Simulation summary

At the r2SCAN+U level, Co₁₀SnGe₂O₁₆ [R-3m, #166] shows a crystallographic density Dx of 6.07 g/cc and a decomposition energy ΔEd (compound minus competing phases) of 30 meV/atom.

At the DFT (r2SCAN) level, HfW [Cmmm, #65] shows a crystallographic density Dx of 16.55 g/cc, a decomposition energy ΔEd (compound minus competing phases) of 344 meV/atom, a cohesive energy per atom of 6.95 eV/atom and a D(EF) of 1.13 per eV per atom.

According to r2SCAN+U, trirutile CoTa₂O₆ has a crystallographic density Dx of 8.31 g/cc and a decomposition energy ΔEd (compound minus competing phases) of -42 meV/atom.

According to DFT (r2SCAN), Li₂MgF₄ [P4₁22, #91] has a crystallographic density Dx of 2.71 g/cc, a decomposition energy ΔEd (compound minus competing phases) of 17 meV/atom and a cohesive energy per atom of 4.64 eV/atom.

At the DFT (r2SCAN) level, Bi16FeSn15O56 [P-1] shows a crystallographic density Dx of 8.37 g/cc.

At the r2SCAN+rVV10 level, Ag₂PdPt₃S₈ [P2/m, #10] shows a crystallographic density Dx of 7.20 g/cc, a decomposition energy ΔEd (compound minus competing phases) of -5 meV/atom and a cohesive energy per atom of 4.20 eV/atom.

According to r2SCAN+rVV10, CsNaTe [P4/nmm, #129] has a crystallographic density Dx of 3.97 g/cc, a decomposition energy ΔEd (compound minus competing phases) of -51 meV/atom and a cohesive energy per atom of 2.71 eV/atom.

At the DFT (r2SCAN) level, HfGa₂ [I4₁/amd, #141] shows a crystallographic density Dx of 10.24 g/cc, a cohesive energy per atom of 4.51 eV/atom and a D(EF) of 0.293 per eV per atom.

At the DFT (r2SCAN) level, Ga₂GeTe [I-42d, #122] shows a crystallographic density Dx of 5.31 g/cc, a decomposition energy ΔEd (compound minus competing phases) of -20 meV/atom and a cohesive energy per atom of 3.20 eV/atom.

At the r2SCAN+rVV10 level, BiAsTe₃ [P2₁/m, #11] shows a crystallographic density Dx of 6.74 g/cc, a decomposition energy ΔEd (compound minus competing phases) of 56 meV/atom and a cohesive energy per atom of 2.70 eV/atom.

At the r2SCAN+rVV10 level, RbLiSnO₂ [C2/m, #12] shows a crystallographic density Dx of 4.42 g/cc, a decomposition energy ΔEd (compound minus competing phases) of 53 meV/atom and a cohesive energy per atom of 4.02 eV/atom.

According to r2SCAN+U, Nd₂NiMnO₆ double perovskite has a crystallographic density Dx of 7.23 g/cc and a decomposition energy ΔEd (compound minus competing phases) of -49 meV/atom.

At the DFT (r2SCAN) level, TaW₃BeB₃ [Pmm2, #25] shows a crystallographic density Dx of 14.89 g/cc, a decomposition energy ΔEd (compound minus competing phases) of 11 meV/atom, a cohesive energy per atom of 7.28 eV/atom and a D(EF) of 0.28 per eV per atom.

At the DFT (r2SCAN) level, Rb₂CdGeSe₄ [Fddd, #70] shows a crystallographic density Dx of 2.75 g/cc, a decomposition energy ΔEd (compound minus competing phases) of 94 meV/atom and a cohesive energy per atom of 2.94 eV/atom.

At the r2SCAN+rVV10 level, NaCl-type TbSe shows a crystallographic density Dx of 8.32 g/cc, a decomposition energy ΔEd (compound minus competing phases) of -38 meV/atom and a D(EF) of 0.47 per eV per atom.

According to DFT (r2SCAN), Fe7Co24Pd [Pm-3m] has a crystallographic density Dx of 8.86 g/cc, a decomposition energy ΔEd (compound minus competing phases) of 106 meV/atom, a cohesive energy per atom of 4.69 eV/atom and a D(EF) of 0.68 per eV per atom.

At the DFT (r2SCAN) level, CoSb₃ skutterudite shows a crystallographic density Dx of 7.59 g/cc, a decomposition energy ΔEd (compound minus competing phases) of -74 meV/atom and a cohesive energy per atom of 3.23 eV/atom. Experimentally, it has a density of 7.64 g/cm³ (skutterudite, 298 K, X-ray density).

At the DFT (r2SCAN) level, Zr₂Mo₃Ir [P6₃/mmc, #194] shows a crystallographic density Dx of 10.34 g/cc, a decomposition energy ΔEd (compound minus competing phases) of 26 meV/atom, a cohesive energy per atom of 6.26 eV/atom and a D(EF) of 0.84 per eV per atom.

At the DFT (r2SCAN) level, Bi₆OsO₁₂ [R-3, #148] shows a crystallographic density Dx of 9.38 g/cc, a decomposition energy ΔEd (compound minus competing phases) of 10 meV/atom, a cohesive energy per atom of 4.20 eV/atom and a D(EF) of 0.14 per eV per atom.

According to DFT (r2SCAN), YbHf₂Zr₂N₄ [C2/m, #12] has a crystallographic density Dx of 10.48 g/cc, a cohesive energy per atom of 6.76 eV/atom and a D(EF) of 0.418 per eV per atom.

At the r2SCAN+rVV10 level, CIF₃ [Cmce, #64] shows a crystallographic density Dx of 3.33 g/cc, a decomposition energy ΔEd (compound minus competing phases) of 191 meV/atom and a cohesive energy per atom of 3.70 eV/atom.

At the r2SCAN+rVV10 level, AlSb₂Te₂Cl₄ [P-1, #2] shows a crystallographic density Dx of 4.02 g/cc, a decomposition energy ΔEd (compound minus competing phases) of -2 meV/atom and a cohesive energy per atom of 3.21 eV/atom.

According to DFT (r2SCAN), ErMnNi₄ [F-43m, #216] has a crystallographic density Dx of 9.48 g/cc, a decomposition energy ΔEd (compound minus competing phases) of 8 meV/atom and a D(EF) of 0.82 per eV per atom.

According to r2SCAN+rVV10, Pb₂Sb₂Te₅ [P-3m1, #164] has a crystallographic density Dx of 7.17 g/cc, a decomposition energy ΔEd (compound minus competing phases) of 10 meV/atom and a cohesive energy per atom of 2.98 eV/atom.